Calculated properties

trigonal ordered Zr0.5Ti0.5Se1.5Te0.5 (P3m1) | HSE06 | density of states within about 0.2 eV of the Fermi energy: 0.155 states/eV per atom
tetragonal Sc2PSe (P4/mmm) | HSE06 | density of states within about 0.2 eV of the Fermi energy: 0.258 states/eV per atom | avg. Fermi velocity vF: 8.962 10⁵ m/s
hexagonal AuCu3 (P6_3/mmc), lattice parameters set to PdCu3 values | PBEsol | density of states within about 0.2 eV of the Fermi energy: 0.317 states/eV per atom
monoclinic SnMoSe4 (Cm) | LDA | density of states within about 0.2 eV of the Fermi energy: 0.401 states/eV per atom | VRH shear modulus G: 21.41 GPa | E_Hill: 56.37 GPa | Poisson's ratio (Voigt–Reuss–Hill average): 0.317
InGa2AlN2As2 (Pm), at 4 GPa | r2SCAN | density of states within about 0.2 eV of the Fermi energy: 0.119 states/eV per atom
CaMg (Pm-3m), on the lattice of CaZn | AM05 | density of states within about 0.2 eV of the Fermi energy: 0.820 states/eV per atom | avg. Fermi velocity vF: 5.062 10⁵ m/s | ħω_p (directional average): 5.356 eV | direction-averaged resistivity scaling figure of merit (ρ0λ): 10.28 10⁻¹⁶ Ω m²
tetragonal MgPtGa3 (I4mm) | r2SCAN+SOC | density of states within about 0.2 eV of the Fermi energy: 0.317 states/eV per atom
δ-AuSn (P6_3/mmc), +0.5% strain applied along the [0001] axis | r2SCAN | density of states within about 0.2 eV of the Fermi energy: 0.318 states/eV per atom | avg. Fermi velocity vF: 12.03 10⁵ m/s
VTaC (R3m) | LDA | density of states within about 0.2 eV of the Fermi energy: 0.751 states/eV per atom | avg. Fermi velocity vF: 2.848 10⁵ m/s
Zr3NiO (Cmcm), -1% biaxial strain in the (001) plane | r2SCAN | density of states within about 0.2 eV of the Fermi energy: 0.639 states/eV per atom | total energy per atom referenced to zero strain: 3.226 meV atom⁻¹ | mean in-plane stress (negative in compression): -3.256 GPa
tetragonal YAuNiGe2 (I-4m2), lattice parameters set to YCuNiGe2 values | WC | density of states within about 0.2 eV of the Fermi energy: 0.380 states/eV per atom
Ag2Al3 (I4/mmm), on the lattice of Ru2Al3 | r2SCAN | density of states within about 0.2 eV of the Fermi energy: 0.379 states/eV per atom | ħω_p (directional average): 8.286 eV | Drude plasma frequency for light polarized in the basal plane: 8.869 eV | ωp ∥ c: 6.973 eV | direction-averaged resistivity scaling figure of merit (ρ0λ): 7.381 10⁻¹⁶ Ω m² | resistivity–mean free path product in the basal plane: 6.761 10⁻¹⁶ Ω m²
tetragonal In2NiCu (P4/mmm), lattice parameters set to Mg2NiCu values | r2SCAN | density of states within about 0.2 eV of the Fermi energy: 0.222 states/eV per atom | avg. Fermi velocity vF: 10.83 10⁵ m/s | ħω_p (directional average): 7.044 eV | Drude plasma frequency for light polarized in the basal plane: 7.194 eV | ωp ∥ c: 6.733 eV | direction-averaged resistivity scaling figure of merit (ρ0λ): 11.17 10⁻¹⁶ Ω m²
CaCo2SiSb (I4mm), -1.2% biaxial strain in the (001) plane | HSE06 | density of states within about 0.2 eV of the Fermi energy: 0.234 states/eV per atom | total energy per atom referenced to zero strain: 2.914 meV atom⁻¹ | mean in-plane stress (negative in compression): -2.502 GPa
cubic HgNi (Pm-3m), (001) biaxial strain, ε = -0.75% | PBEsol | density of states within about 0.2 eV of the Fermi energy: 0.613 states/eV per atom | avg. Fermi velocity vF: 5.412 10⁵ m/s | total energy per atom referenced to zero strain: 0.166 meV atom⁻¹ | mean in-plane stress (negative in compression): -0.288 GPa
orthorhombic CaLaCu (Cmcm) | HSE12 | density of states within about 0.2 eV of the Fermi energy: 0.618 states/eV per atom
hexagonal Ta2W3CN4 (P-6m2) | r2SCAN | density of states within about 0.2 eV of the Fermi energy: 0.362 states/eV per atom
omega-phase Ti | TASK | density of states within about 0.2 eV of the Fermi energy: 0.703 states/eV per atom | avg. Fermi velocity vF: 2.381 10⁵ m/s
orthorhombic TaPt2 (Cmcm), [001], [100] shear strain component = +1.5% | r2SCAN+rVV10 | density of states within about 0.2 eV of the Fermi energy: 0.356 states/eV per atom
NbWMo4 (Cmmm) | HISS | density of states within about 0.2 eV of the Fermi energy: 0.359 states/eV per atom
tetragonal UNBr (P4/nmm) | MGGAC (remark: doubtful) | density of states within about 0.2 eV of the Fermi energy: 0.589 states/eV per atom | spin polarization near the Fermi level: 100 %
ZrTiN2 (P-6m2) | r2SCAN | density of states within about 0.2 eV of the Fermi energy: 0.280 states/eV per atom | avg. Fermi velocity vF: 4.176 10⁵ m/s | ħω_p (directional average): 4.363 eV | Drude plasma frequency for light polarized in the basal plane: 3.377 eV | ωp ∥ c: 5.855 eV | direction-averaged resistivity scaling figure of merit (ρ0λ): 14.59 10⁻¹⁶ Ω m²
hexagonal VIr3 (P6_3/mmc) | HSE06 (remark: doubtful) | density of states within about 0.2 eV of the Fermi energy: 0.293 states/eV per atom
orthorhombic SnPbGe4 (Imm2) | HSE06 | density of states within about 0.2 eV of the Fermi energy: 0.095 states/eV per atom | VRH shear modulus G: 33.76 GPa | E_Hill: 83.68 GPa | Poisson's ratio (Voigt–Reuss–Hill average): 0.239 | longitudinal acoustic velocity (polycrystalline average): 3.986 km/s | isotropic aggregate VS: 2.333 km/s